Computed values

As measured, ZnTiO3 (R-3) has a formation enthalpy of -309.1 kcal/mol, or -2.681 eV/atom (298 K).
Task: estimate the r²SCAN result for zinc metatitanate [Imma, No. 74].
Answer: E_form -2.65 eV/atom

Q: What does r2SCAN, against HSE06's band edges give for F on N's site in ScAl3N4 [Pmn21]?
A: The donor ionization energy is 1.65 eV, the acceptor CTL w.r.t. VBM is 4.64 eV and the energy depth of the deepest F-related level is 1.76 eV.

Q: What does r²SCAN give for Mn2HfO7 [Pa-3]?
A: The net spin moment is 0.00 μB/atom.

Q: What does r²SCAN give for Mg2GaGe2P5 [C2221, No. 20]?
A: The calculated lowest direct bandgap is 1.76 eV.

Task: estimate the r2SCAN+rVV10 result for the (0001) surface of HgP2 [P63/mmc] (remark: from the mean of two faces 0.3 eV apart).
Answer: electron affinity (semilocal DFT) 4.55 eV and semilocal IP 4.95 eV

Q: What does r2SCAN+rVV10 give for a (1 0 0) slab of NiSnF8 [C2/m, No. 12]?
A: The semilocal IP is 10.11 eV and the electron affinity (semilocal DFT) is 9.46 eV.

Q: What does r2SCAN+rVV10 give for ErNb4Se8 [P63/mmc, No. 194]?
A: The modulus of rigidity (G) is 44 GPa and the E-modulus is 108 GPa.

Task: estimate the r²SCAN result for Nb6RhGa [Pm-3, No. 200].
Answer: B0 192 GPa

Task: estimate the r²SCAN result for MgAlBO4 [Pc, No. 7].
Answer: calculated lowest direct bandgap 5.56 eV

Task: estimate the r2SCAN+rVV10 result for CaMg3Te4 [R-3m, No. 166].
Answer: net spin moment 0.00 μB/atom

Task: estimate the G0W0 from r2SCAN result for YSiTe3 [R-3, No. 148].
Answer: calculated G₀W₀ quasiparticle band gap 2.04 eV

Task: estimate the HSE06 result for BaSr2(AsO4)2 [R-3m, No. 166].
Answer: calculated lowest direct bandgap 6.14 eV

Q: What does HSE06 give for BeCoRhO4 [Pnma, No. 62]?
A: The E_form is -1.67 eV/atom.

Task: estimate the r2SCAN+U result for Li2HfVO4 [I-4m2, No. 119].
Answer: B0 137 GPa

Q: What does r²SCAN give for BaCo2P2 [I4/mmm, No. 139]?
A: The atomic volume is 17.9 Å3/atom.

Task: estimate the r2SCAN+rVV10 result for a (1 1 4) slab of CaInTe2 [P4/mmm, No. 123].
Answer: E_surf 0.48 J/m2

Q: What does HSE06 give for FeTi3O7 [P-1, No. 2]?
A: The calculated band-gap energy is 1.69 eV.

Q: What does r2SCAN+rVV10 give for a (10-11) slab of CsAuTe [R-3, No. 148]?
A: The E_surf is 0.23 J/m2.

Task: estimate the r²SCAN result for SrScS2 [R-3m].
Answer: modulus of rigidity (G) 51 GPa and E-modulus 124 GPa

Q: What does r²SCAN give for the (100) surface of PrErS3 [P21/m]?
A: The E_surf is 0.79 J/m2.

Q: What does r²SCAN give for Zr2CdB3 [P-3m1]?
A: The atomic volume is 13.2 Å3/atom.

Task: estimate the PBEsol result for Ti5N6 [Cmme, No. 67].
Answer: B0 253 GPa

Task: estimate the HSE06 result for W9TeO30 [Pmma, No. 51].
Answer: atomic volume 13.7 Å3/atom

Task: estimate the r²SCAN result for ordered Mg0.625Zn0.375O [P4/mmm, No. 123].
Answer: atomic volume 9.5 Å3/atom